CdGa2Te4 (P-42m) / r2SCAN meta-GGA / density: 5.520 g/cm³ / mean distance to the nearest neighbour: 2.681 Å / lattice constant a: 6.005 Å / lattice constant c: 6.359 Å / mean distance from the Te site to its 3 nearest neighbours: 2.711 Å; vs observed: CdGa2Te4 (defect chalcopyrite, I-4): density = 5.77 g/cm³
Nb₇MoC₄ (P3m1) / r2SCAN meta-GGA / density: 7.908 g/cm³ / mean distance to the nearest neighbour: 2.174 Å / lattice constant a: 6.246 Å / lattice constant c: 4.937 Å / mean distance from Mo to its 3 nearest neighbours: 2.142 Å / mean distance from Nb to its 3 nearest neighbours: 2.190 Å
Pb₂Zn₂Se₃Te (Cm) / r2SCAN meta-GGA / density: 6.515 g/cm³ / mean distance to the nearest neighbour: 2.593 Å / lattice constant a: 15.53 Å / lattice constant b: 4.175 Å / lattice constant c: 7.235 Å / β of the conventional cell: 98.76 °
LaTi₂Zn (P4/mmm) / r2SCAN meta-GGA / density: 6.189 g/cm³ / mean distance to the nearest neighbour: 2.842 Å / lattice constant a: 3.233 Å / lattice constant c: 7.704 Å / mean distance from the Ti site to its 13 nearest neighbours: 3.072 Å
V₅WN₆ (P-62m) / r2SCAN meta-GGA / density: 8.197 g/cm³ / mean distance to the nearest neighbour: 2.073 Å / lattice constant a: 4.783 Å / lattice constant c: 5.342 Å / mean distance from W to its 6 nearest neighbours: 2.100 Å / mean distance from V to its 6 nearest neighbours: 2.076 Å
VWIrAu (Pmmm) / r2SCAN meta-GGA / density: 17.47 g/cm³ / mean distance to the nearest neighbour: 2.707 Å / lattice constant a: 3.778 Å / lattice constant b: 3.879 Å / lattice constant c: 4.046 Å / mean distance from the Au site to its 12 nearest neighbours: 2.759 Å
SrPbHf₂O₆ (Imm2) / HSE06 hybrid DFT / density: 8.990 g/cm³ / mean distance to the nearest neighbour: 2.170 Å / lattice constant a: 5.810 Å / lattice constant b: 8.145 Å / lattice constant c: 5.838 Å / mean distance from the Sr site to its 12 nearest neighbours: 2.912 Å
In₂CO (P-4m2) / r2SCAN meta-GGA / density: 6.561 g/cm³ / mean distance to the nearest neighbour: 2.185 Å / lattice constant a: 3.741 Å / lattice constant c: 4.660 Å / mean distance from the In site to its 4 nearest neighbours: 2.204 Å
Pt₃ZnGa₂ (P4/mmm) / r2SCAN meta-GGA / density: 14.96 g/cm³ / mean distance to the nearest neighbour: 2.664 Å / lattice constant a: 3.223 Å / lattice constant c: 8.441 Å / mean distance from the Pt site to its 8 nearest neighbours: 2.678 Å
Ga5Al3N7As (P3m1) / r2SCAN meta-GGA / density: 5.137 g/cm³ / mean distance to the nearest neighbour: 1.953 Å / lattice constant a: 3.220 Å / lattice constant c: 21.68 Å / mean distance from the As site to its 4 nearest neighbours: 2.377 Å
Zr₂Ta₂CoIrSi₄ (C222) / DFT (PBEsol) / density: 9.484 g/cm³ / mean distance to the nearest neighbour: 2.476 Å / lattice constant a: 5.438 Å / lattice constant b: 10.78 Å / lattice constant c: 5.421 Å / mean distance from Co to its 8 nearest neighbours: 2.549 Å
diplatinum silicide (Pt₂Si) (Fm-3m) / r2SCAN meta-GGA / density: 15.01 g/cm³ / mean distance to the nearest neighbour: 2.468 Å / lattice constant a: 5.699 Å / mean distance from the Pt site to its 4 nearest neighbours: 2.468 Å; vs observed: Pt2Si (α, ZrH2 type, I4/mmm): density = 15.196 g/cm³ (at 34 at.% Si, X-ray density)
BaSr₂La₃N₃O₃ (Cm) / r2SCAN meta-GGA / density: 6.044 g/cm³ / mean distance to the nearest neighbour: 2.528 Å / lattice constant a: 6.499 Å / lattice constant b: 11.30 Å / lattice constant c: 6.490 Å / β of the conventional cell: 109.2 °
Ti2Nb2N3 (I4/mmm) / r2SCAN meta-GGA / density: 6.769 g/cm³ / mean distance to the nearest neighbour: 2.109 Å / lattice constant a: 4.292 Å / lattice constant c: 8.620 Å / mean distance from the Nb site to its 4 nearest neighbours: 2.150 Å
Zr8SnGe3 (I4mm) / r2SCAN meta-GGA / density: 7.065 g/cm³ / mean distance to the nearest neighbour: 2.831 Å / lattice constant a: 5.662 Å / lattice constant c: 15.64 Å / mean distance from Ge to its 9 nearest neighbours: 2.905 Å / mean distance from Sn to its 9 nearest neighbours: 2.947 Å
BaNi2As2 (C2/m) / r2SCAN meta-GGA / density: 6.678 g/cm³ / mean distance to the nearest neighbour: 2.518 Å / lattice constant a: 5.659 Å / lattice constant b: 6.066 Å / lattice constant c: 6.434 Å / β of the conventional cell: 114.4 °
zirconium disulphide (ZrS₂) (Fd-3m) / r2SCAN meta-GGA / density: 3.602 g/cm³ / mean distance to the nearest neighbour: 2.572 Å / lattice constant a: 10.46 Å / mean distance from Zr to its 6 nearest neighbours: 2.572 Å; vs observed: ZrS2 (hexagonal, P-3m1): density = 3.82 g/cm³ (298 K)
Cs₄Ag₂TaNbSe₈ (F222) / DFT (PBEsol) / density: 5.035 g/cm³ / mean distance to the nearest neighbour: 2.738 Å / lattice constant a: 6.025 Å / lattice constant b: 14.45 Å / lattice constant c: 25.04 Å / mean distance from Nb to its 4 nearest neighbours: 2.417 Å
SnIrF6 (R-3) / DFT (PBEsol) / density: 5.878 g/cm³ / mean distance to the nearest neighbour: 2.001 Å / lattice constant c: 14.93 Å
Ti₄AlGe (I422) / r2SCAN meta-GGA / density: 4.880 g/cm³ / mean distance to the nearest neighbour: 2.610 Å / lattice constant a: 6.274 Å / lattice constant c: 5.033 Å / mean distance from the Ti site to its 15 nearest neighbours: 3.047 Å
Au₃AlGa₂Se₆ (C2/m) / DFT (PBEsol) / density: 7.387 g/cm³ / mean distance to the nearest neighbour: 2.436 Å / lattice constant a: 6.537 Å / lattice constant b: 11.30 Å / lattice constant c: 7.794 Å / β of the conventional cell: 105.9 °
CuGe2Te3 (Imm2) / DFT (PBEsol) / density: 6.913 g/cm³ / mean distance to the nearest neighbour: 2.693 Å / lattice constant a: 3.976 Å / lattice constant b: 11.98 Å / lattice constant c: 5.964 Å / mean distance from the Cu site to its 6 nearest neighbours: 2.805 Å
CaMgPtGaO₆ (R3) / r2SCAN meta-GGA / density: 6.481 g/cm³ / mean distance to the nearest neighbour: 2.000 Å / lattice constant a: 5.309 Å / lattice constant c: 13.39 Å / mean distance from Mg to its 6 nearest neighbours: 2.132 Å / mean distance from Ca to its 6 nearest neighbours: 2.362 Å
ordered NiGa₀.₂₅Al₀.₇₅ (P4/mmm) / r2SCAN meta-GGA / density: 6.793 g/cm³ / mean distance to the nearest neighbour: 2.481 Å / lattice constant a: 2.873 Å / lattice constant c: 11.41 Å / mean distance from the Ga site to its 8 nearest neighbours: 2.486 Å